formula, case, functional, remark, result
monolayer InSe on a polar monolayer of α-In2Se3, "1×1 on 1×1 cells, the polar layer strained to fit, the polar layer's dipole away from InSe, which lies on its sixfold side", optB86b-vdW, not checked against measurements, valence band maximum relative to the vacuum above -5.940 eV; conduction band minimum relative to the vacuum above -5.428 eV
ML GaTe (GaSe prototype) atop polar ML α-In2Se3, "1×1 on 1×1 cells, the polar layer strained to fit, the polar layer's dipole away from GaSe-type GaTe, which lies on its sixfold side", rev-vdW-DF2 with spin-orbit coupling, not checked against measurements, valence band maximum relative to the vacuum above (at 0.23 of the way from Γ to K) -5.227 eV; share of the valence band maximum on layer 1 from the bottom 20 %; share of the valence band maximum on layer 2 from the bottom 80 %; conduction band minimum relative to the vacuum above (at Γ) -5.062 eV; share of the conduction band minimum on layer 1 from the bottom 59 %; share of the conduction band minimum on layer 2 from the bottom 41 %
an antiparallel bilayer of HfSe2 in AbC AcB stacking, "under a vertical pressure of 2 GPa, sites lettered from the bottom, anions in capitals", DFT-LDA, not checked against measurements, valence band maximum relative to the vacuum above -5.447 eV; conduction band minimum relative to the vacuum above -5.269 eV
5-layer stack of WS2 in AbA BcB CaC BcB CaC stacking, "sites lettered from the bottom, anions in capitals", DFT-LDA, not checked against measurements, valence band maximum relative to the vacuum above -5.320 eV; conduction band minimum relative to the vacuum above -4.366 eV
monolayer BN on a polar monolayer of CuInP2Se6, "√7×√7 on 1×1 cells, rotated by 19°, the polar layer strained to fit, the polar layer's dipole away from BN, which lies on its side without the Cu", r2SCAN+rVV10, not checked against measurements, valence band maximum relative to the vacuum above (at K in the supercell's folded zone) -6.032 eV; share of the valence band maximum on layer 1 from the bottom 100 %; share of the valence band maximum on layer 2 from the bottom 0.00 %; conduction band minimum relative to the vacuum above (at Γ in the supercell's folded zone) -4.891 eV; share of the conduction band minimum on layer 1 from the bottom 100 %; share of the conduction band minimum on layer 2 from the bottom 0.00 %
antiparallel-stacked PtSe2 bilayer in the AbC AcB configuration, "under a vertical pressure of 1 GPa, sites lettered from the bottom, anions in capitals", rev-vdW-DF2, not checked against measurements, valence band maximum relative to the vacuum above -5.158 eV; conduction band minimum relative to the vacuum above -4.731 eV
bilayer of α-In2Se3-type Ga2Se3 (fourfold side up) on α-In2Se3-type Ga2Se3 (fourfold side down) in AbBcA CaBbC stacking, "sites lettered from the bottom, anions in capitals", HSE06 on r2SCAN+rVV10 geometries, not checked against measurements, valence band maximum relative to the vacuum above (at 0.32 of the way from Γ to M) -5.267 eV; share of the valence band maximum on layer 1 from the bottom 50 %; share of the valence band maximum on layer 2 from the bottom 50 %; conduction band minimum relative to the vacuum above (at Γ) -3.559 eV; share of the conduction band minimum on layer 1 from the bottom 50 %; share of the conduction band minimum on layer 2 from the bottom 50 %
a parallel bilayer of WSe2 in AbA BcB stacking, "at -4% biaxial strain, sites lettered from the bottom, anions in capitals", rev-vdW-DF2, not checked against measurements, valence band maximum relative to the vacuum above -5.184 eV; conduction band minimum relative to the vacuum above -4.003 eV
7-layer stack of BN in Ab Bc Ca Ab Bc Ca Ab stacking, "sites lettered from the bottom, anions in capitals", HSE06 on r2SCAN+rVV10 geometries, not checked against measurements, valence band maximum relative to the vacuum above (at K) -5.923 eV; share of the valence band maximum on layer 1 from the bottom 100 %; share of the valence band maximum on layer 2 from the bottom 0.00 %; share of the valence band maximum on layer 3 from the bottom 0.00 %; share of the valence band maximum on layer 4 from the bottom 0.00 %; share of the valence band maximum on layer 5 from the bottom 0.00 %
5L MoS2 (AbA/CaC/AbA/CaC/AbA stacking), "sites lettered from the bottom, anions in capitals", r2SCAN+rVV10, not checked against measurements, valence band maximum relative to the vacuum above (at Γ) -5.541 eV; share of the valence band maximum on layer 1 from the bottom 5 %; share of the valence band maximum on layer 2 from the bottom 24 %; share of the valence band maximum on layer 3 from the bottom 40 %; share of the valence band maximum on layer 4 from the bottom 24 %; share of the valence band maximum on layer 5 from the bottom 5 %
180°-twisted heterobilayer of SnS2 atop ZrS2 with the stacking sequence AbC AcB, "sites lettered from the bottom, anions in capitals, strained to a common lattice", optB86b-vdW, not checked against measurements, valence band maximum relative to the vacuum above -6.553 eV; conduction band minimum relative to the vacuum above -5.416 eV
antiparallel bilayer of boron phosphide on WS2 in AbA Cb stacking, "sites lettered from the bottom, anions in capitals, strained to a common lattice", rev-vdW-DF2 with spin-orbit coupling, not checked against measurements, valence band maximum relative to the vacuum above (at K) -5.247 eV; share of the valence band maximum on layer 1 from the bottom 42 %; share of the valence band maximum on layer 2 from the bottom 57 %; conduction band minimum relative to the vacuum above (at K) -4.412 eV; share of the conduction band minimum on layer 1 from the bottom 2 %; share of the conduction band minimum on layer 2 from the bottom 98 %
ML NbOCl2 (structure type: NbOI2), relaxed from a polar start, r2SCAN+rVV10, not checked against measurements, valence band maximum relative to the vacuum above (at 0.67 of the way from X to S) -6.306 eV; conduction band minimum relative to the vacuum above (at Y) -5.195 eV
7L-MoSe2 in the AbA/BcB/CaC/AbA/BcB/CaC/AbA stacking configuration, "sites lettered from the bottom, anions in capitals", rev-vdW-DF2, not checked against measurements, valence band maximum relative to the vacuum above -5.302 eV; conduction band minimum relative to the vacuum above -4.553 eV
ML GeSe (structure type: SnS), "at -2% strain along the zigzag axis with the other axis held, relaxed from a polar start", HSE06 on r2SCAN+rVV10 geometries, not checked against measurements, valence band maximum relative to the vacuum above (at 0.80 of the way from Γ to X) -4.978 eV; conduction band minimum relative to the vacuum above (at 0.77 of the way from Γ to Y) -3.290 eV
monolayer PtS2 supported on a monolayer of polar α-phase In2Se3, "2×2 on √3×√3 cells, rotated by 30°, the polar layer strained to fit, the polar layer's dipole towards PtS2, which lies on its fourfold side", r2SCAN+rVV10, not checked against measurements, valence band maximum relative to the vacuum above (at 0.50 of the way from Γ to K in the supercell's folded zone) -5.522 eV; share of the valence band maximum on layer 1 from the bottom 100 %; share of the valence band maximum on layer 2 from the bottom 0.00 %; conduction band minimum relative to the vacuum above (at 0.92 of the way from Γ to M in the supercell's folded zone) -4.639 eV; share of the conduction band minimum on layer 1 from the bottom 2 %; share of the conduction band minimum on layer 2 from the bottom 98 %
"2D In2Se3 (monolayer, structure type α-In2Se3)", "at -1% biaxial strain, relaxed from a polar start, fourfold metal below and sixfold above", r2SCAN meta-GGA, not checked against measurements, valence band maximum relative to the vacuum above -6.655 eV; conduction band minimum relative to the vacuum above -5.424 eV
single-layer BN stacked on polar single-layer Al2Se3 with the α-In2Se3 structure, "√7×√7 on √3×√3 cells, rotated by 11°, the polar layer strained to fit, the polar layer's dipole towards BN, which lies on its fourfold side", HSE06 on r2SCAN+rVV10 geometries, not checked against measurements, valence band maximum relative to the vacuum above (at 0.37 of the way from Γ to K in the supercell's folded zone) -5.233 eV; share of the valence band maximum on layer 1 from the bottom 100 %; share of the valence band maximum on layer 2 from the bottom 0.00 %; conduction band minimum relative to the vacuum above (at M in the supercell's folded zone) -2.763 eV; share of the conduction band minimum on layer 1 from the bottom 99 %; share of the conduction band minimum on layer 2 from the bottom 1 %
antiparallel bilayer of GaSe in AbbA BaaB stacking, "sites lettered from the bottom, anions in capitals", optB86b-vdW, not checked against measurements, valence band maximum relative to the vacuum above -5.654 eV; conduction band minimum relative to the vacuum above -4.179 eV
monolayer WS2 on a polar monolayer of CuBiP2S6, "2×2 on 1×1 cells, the polar layer strained to fit, the polar layer's dipole away from WS2, which lies on its side without the Cu", r2SCAN+rVV10, not checked against measurements, valence band maximum relative to the vacuum above (at Γ in the supercell's folded zone) -5.875 eV; share of the valence band maximum on layer 1 from the bottom 6 %; share of the valence band maximum on layer 2 from the bottom 94 %; conduction band minimum relative to the vacuum above (at K in the supercell's folded zone) -4.167 eV; share of the conduction band minimum on layer 1 from the bottom 89 %; share of the conduction band minimum on layer 2 from the bottom 11 %
an NbOI2-type monolayer of NbOI2, "at -4% biaxial strain, relaxed from a polar start", DFT-LDA, not checked against measurements; it has no polar well, valence band maximum relative to the vacuum above -5.007 eV; conduction band minimum relative to the vacuum above -4.708 eV
1L-MoSe2/1L-WSe2/1L-MoSe2 (AbA BaB AbA), "sites lettered from the bottom, anions in capitals, strained to a common lattice", HSE06 on r2SCAN+rVV10 geometries, not checked against measurements, valence band maximum relative to the vacuum above (at Γ) -5.381 eV; share of the valence band maximum on layer 1 from the bottom 17 %; share of the valence band maximum on layer 2 from the bottom 66 %; share of the valence band maximum on layer 3 from the bottom 17 %; conduction band minimum relative to the vacuum above (at K) -3.810 eV; share of the conduction band minimum on layer 1 from the bottom 50 %
4-layer stack of InSe in AbbA BccB AbbA BccB stacking, "sites lettered from the bottom, anions in capitals", DFT-LDA, not checked against measurements, valence band maximum relative to the vacuum above -5.545 eV; conduction band minimum relative to the vacuum above -4.875 eV
single-layer GaSe stacked on polar single-layer Ga2Se3 with the α-In2Se3 structure, "1×1 on 1×1 cells, the polar layer strained to fit, the polar layer's dipole away from GaSe, which lies on its sixfold side", HSE06 on r2SCAN+rVV10 geometries, not checked against measurements, valence band maximum relative to the vacuum above (at 0.21 of the way from Γ to K) -6.194 eV; share of the valence band maximum on layer 1 from the bottom 14 %; share of the valence band maximum on layer 2 from the bottom 86 %; conduction band minimum relative to the vacuum above (at M) -4.637 eV; share of the conduction band minimum on layer 1 from the bottom 98 %; share of the conduction band minimum on layer 2 from the bottom 2 %